| Formula | Symmetry | System | Theory | Remark | Result |
|---|---|---|---|---|---|
| a-InGaZnO<sub>4</sub> with OH coverage of 6.9 nm⁻² | - | surface O atom (bonded to H and Ga, and to Ga of the adsorbate; donating an H bond to O; level with the adsorbate-free surface's top heavy atom) beside intact adsorbed GaMe3, surface coverage 0.86 nm⁻² | r2SCAN on r2SCAN+rVV10 geometries | one small patch, and a learned potential made the glass; the surface is metastable, as it has a lower form; at best metastable, as a reacted form is lower | net Bader charge of the oxygen atom in the ground state -1.31 e; Q<sub>Bader</sub> of O (final state, incl. core-hole charge) -0.81 e |
| hydroxylated monoclinic HfO2(-111), with 2.3 terminal OH and 2.3 bridging OH per nm² | - | O atom (bonded to C) of intact adsorbed tricarbonyl(2,3-dimethylbutadiene)ruthenium, coverage 0.76 per nm² | r2SCAN on r2SCAN+rVV10 geometries | - | net Bader charge of the oxygen atom in the ground state -1.14 e; Q<sub>Bader</sub> of O (final state, incl. core-hole charge) -0.68 e; adsorbate's uptake of Bader electrons in response to core ionisation (overstates the charge transfer) 0.07 |
| anatase TiO<sub>2</sub>(001) hydroxylated to 4.7 terminal OH groups/nm² | - | surface O atom (bonded to H and Ti, and to Zn of the adsorbate; donating an H bond to O; 0.1 Å below the adsorbate-free surface's top heavy atom) beside the adsorbed product of the step O-H* + ZnEt2 → O-ZnEt* + C2H6, surface coverage 0.78 nm⁻² | r2SCAN on r2SCAN+rVV10 geometries | the real surface's full reconstruction is left out; the product may have lower forms | net Bader charge of the oxygen atom in the ground state -1.26 e; Q<sub>Bader</sub> of O (final state, incl. core-hole charge) -0.80 e |
| surface-hydroxylated (0001) α-Al<sub>2</sub>O<sub>3</sub> (areal density of bridging OH = 15.3 nm⁻²) | - | surface O atom (bonded to H and Al, and to Sn of the adsorbate; donating an H bond to O; 0.7 Å above the adsorbate-free surface's top heavy atom) beside intact adsorbed SnF4, surface coverage 0.73 nm⁻² | r2SCAN on r2SCAN+rVV10 geometries | at best metastable, as a reacted form is lower; a bond of the surface opens | net Bader charge of the oxygen atom in the ground state -1.39 e; Q<sub>Bader</sub> of O (final state, incl. core-hole charge) -0.86 e |
| α-cristobalite SiO2(101) with 4.9 single silanols per nm² | - | surface O atom (bonded to Si, and to Ga of the adsorbate; accepting an H bond from O; 0.4 Å below the adsorbate-free surface's top heavy atom) beside reacted Ga(NMe2)3 (turned into C6H19GaN3 (with H from the slab, on O)), coverage 0.61 per nm² | r2SCAN on r2SCAN+rVV10 geometries | other products may be lower | net Bader charge of the oxygen atom in the ground state -1.50 e; Q<sub>Bader</sub> of O (final state, incl. core-hole charge) -0.85 e |
| monoclinic ZrO2 | P21/c | Ag on Zr's site, charge -1 | r²SCAN | - | QTAIM charge of a single O atom 3.2 Å away from the defect centre -1.30 e; QTAIM charge of a single Zr atom 3.3 Å away from the defect centre 2.65 e; QTAIM charge of a single Zr atom 3.5 Å away from the defect centre 2.65 e; ⟨q<sub>Bader</sub>⟩ over 3 Zr atoms at 3.6 Å from the defect centre 2.66 e; QTAIM charge of a single Zr atom 4.0 Å away from the defect centre 2.64 e |